Computed values

Q: What does transition-state theory on optB88-vdW//r2SCAN+rVV10 give for the reaction [C2H5S]* + Hf(NMe2)4 → NMe2* + [C2H5S]Hf(NMe2)3 (Hf(NMe2)4 = tetrakis(dimethylamido)hafnium) at a full inhibitor layer of ethanethiol (bound by EtSH + OH* → C2H5S* + H2O; 3.3 per nm²), less one molecule per cell, on amorphous HfO2 with 6.7 OH/nm² (1.19 nm² cell, gas at 10 Pa) (remark: not checked against measurements; an unconfirmed saddle; in the adsorbed product the ligand only bridges to the surface; one patch of a glass that a learned potential made; the separated products may be too high; with estimated vibrations)?
A: The log₁₀ of the net reaction rate per surface site (s⁻¹) at 150 °C, side reactions ignored is -2.3, the log₁₀ of the net reaction rate per surface site (s⁻¹) at 250 °C, side reactions ignored is -2.0 and the log₁₀ of the net reaction rate per surface site (s⁻¹) at 350 °C, side reactions ignored is -2.9.

Q: What does transition-state theory on optB88-vdW//r2SCAN+rVV10 give for the reaction Mo(CO)6 → Mo(CO)5* + CO* at a full inhibitor layer of (dimethylamino)trimethylsilane (bound by SiMe3(NMe2) → SiC5H14N* + ½ H2; 2.0 per nm²) on bare Mo(110) (1.54 nm² cell, gas at 10 Pa) (remark: not checked against measurements; from a constrained structure, not a true saddle; its electronic state is in doubt; the inhibitors move aside, over an unknown barrier; the rate leaves out the wait in a deeper state, so may be far too fast; the top may be a constrained point on the way into the layer; with estimated vibrations)?
A: The log₁₀ of the net reaction rate per surface site (s⁻¹) at 150 °C, side reactions ignored is -6.4, the log₁₀ of the net reaction rate per surface site (s⁻¹) at 250 °C, side reactions ignored is -5.5 and the log₁₀ of the net reaction rate per surface site (s⁻¹) at 350 °C, side reactions ignored is -4.9.

Task: estimate the transition-state theory on r2SCAN+rVV10 result for the reaction O-[C4H12NSi]* + HfCp2Cl2 → O-Hf(C5H5)2Cl* + [C4H12NSi]Cl (HfCp2Cl2 = dichlorobis(cyclopentadienyl)hafnium) at a full inhibitor layer of bis(dimethylamino)dimethylsilane (bound by SiMe2(NMe2)2 + H* → SiC4H12N* + C2H7N; 2.1 per nm²), less one molecule per cell, on amorphous SiO2 with 4.1 OH per nm² (1.45 nm² cell, gas at 10 Pa) (remark: not checked against measurements; a spectator ligand has slipped on or left its metal; one patch of a glass that a learned potential made; the reference layer relaxed to a lower form; the slab has a lower form; with estimated vibrations).
Answer: log₁₀ of the net reaction rate per surface site (s⁻¹) at 150 °C, side reactions ignored -28.7, log₁₀ of the net reaction rate per surface site (s⁻¹) at 250 °C, side reactions ignored -23.7 and log₁₀ of the net reaction rate per surface site (s⁻¹) at 350 °C, side reactions ignored -20.2

Q: What does transition-state theory on optB88-vdW//r2SCAN+rVV10 give for the reaction [C5HF6O2]* + HfCl4 → Cl* + [C5HF6O2]HfCl3* at a full inhibitor layer of hexafluoroacetylacetone (enol) (bound by Hhfac → C5HO2F6* + ½ H2; 2.7 per nm²) on bare Cu(111) (1.48 nm² cell, gas at 10 Pa) (remark: not checked against measurements; a higher saddle may lie on the way; a product has no bond to the surface, and might desorb; from a constrained structure, not a true saddle; the top may be a constrained point on the way into the layer; with estimated vibrations)?
A: The log₁₀ of the net reaction rate per surface site (s⁻¹) at 150 °C, side reactions ignored is -1.4, the log₁₀ of the net reaction rate per surface site (s⁻¹) at 250 °C, side reactions ignored is -1.0 and the log₁₀ of the net reaction rate per surface site (s⁻¹) at 350 °C, side reactions ignored is -1.0.

Q: What does transition-state theory on rev-vdW-DF2//r2SCAN+rVV10 give for the reaction HfCp(NMe2)3 → Hf(C5H5)(NMe2)2* + NMe2* (HfCp(NMe2)3 = (cyclopentadienyl)tris(dimethylamido)hafnium) at a full inhibitor layer of hexanethiol (bound by HexSH → C6H13S* + ½ H2; 5.7 per nm²), less one molecule per cell, on clean (0001) surface of ruthenium (1.57 nm² cell, gas at 10 Pa) (remark: not checked against measurements; a structure isn't fully relaxed; from a constrained structure, not a true saddle; the final products' energy is unknown; the inhibitors move aside, over an unknown barrier; with estimated vibrations)?
A: The log₁₀ of the net reaction rate per surface site (s⁻¹) at 150 °C, side reactions ignored is -67.2, the log₁₀ of the net reaction rate per surface site (s⁻¹) at 250 °C, side reactions ignored is -55.7 and the log₁₀ of the net reaction rate per surface site (s⁻¹) at 350 °C, side reactions ignored is -47.8.

Q: What does transition-state theory on HSE06-D3(BJ)//r2SCAN+rVV10 give for the reaction [C11H19O2]* + HfCp(NMe2)3 → NMe2* + [C11H19O2]Hf(C5H5)(NMe2)2 (HfCp(NMe2)3 = (cyclopentadienyl)tris(dimethylamido)hafnium) at a full inhibitor layer of 2,2,6,6-tetramethyl-3,5-heptanedione (enol) (bound by Hthd + NH2* → C11H19O2* + NH3; 1.7 per nm²), less one molecule per cell, on amorphous Si3N4 with 4.3 NH2 and 4.3 NH per nm² (1.16 nm² cell, gas at 10 Pa) (remark: not checked against measurements; from a constrained structure, not a true saddle; its edge-sharing tetrahedra may be unusually reactive; one patch of a glass that a learned potential made; the final products' energy is unknown; the reference layer relaxed to a lower form; the slab has a lower form; with estimated vibrations)?
A: The log₁₀ of the net reaction rate per surface site (s⁻¹) at 150 °C, side reactions ignored is -60.3, the log₁₀ of the net reaction rate per surface site (s⁻¹) at 250 °C, side reactions ignored is -49.8 and the log₁₀ of the net reaction rate per surface site (s⁻¹) at 350 °C, side reactions ignored is -42.5.

Task: estimate the transition-state theory on rev-vdW-DF2//r2SCAN+rVV10 result for the reaction O-H* + HBpin → O-B(pin)* + H2 (HBpin = pinacolborane) on amorphous Al2O3 with 7.2 OH/nm² (1.11 nm² cell, gas at 10 Pa) (remark: this method missed its lab check on sticking probabilities; a higher saddle may lie on the way; includes a surface proton's move; one patch of a glass that a learned potential made; other bonds change too; the slab has a lower form).
Answer: log₁₀ of the net reaction rate per surface site (s⁻¹) at 150 °C, side reactions ignored 2.8, log₁₀ of the net reaction rate per surface site (s⁻¹) at 250 °C, side reactions ignored 1.9, log₁₀ of the net reaction rate per surface site (s⁻¹) at 350 °C, side reactions ignored 1.3 and log₁₀ of the net reaction rate per surface site (s⁻¹) at 450 °C, side reactions ignored 0.9

Task: estimate the transition-state theory on rev-vdW-DF2//r2SCAN+rVV10 result for the reaction Hf(OtBu)4 → C16H35HfO4* + H* (by C-H scission; Hf(OtBu)4 = tetrakis(tert-butoxo)hafnium) at a full inhibitor layer of ethanol (bound by EtOH → C2H5O* + ½ H2; 6.7 per nm²), less one molecule per cell, on clean (110) surface of tungsten (1.48 nm² cell, gas at 10 Pa) (remark: not checked against measurements; an unconfirmed saddle; assumes that the H is carried off; the inhibitors move aside, over an unknown barrier; the reference layer relaxed to a lower form; with estimated vibrations).
Answer: log₁₀ of the net reaction rate per surface site (s⁻¹) at 150 °C, side reactions ignored -22.8, log₁₀ of the net reaction rate per surface site (s⁻¹) at 250 °C, side reactions ignored -19.9 and log₁₀ of the net reaction rate per surface site (s⁻¹) at 350 °C, side reactions ignored -17.8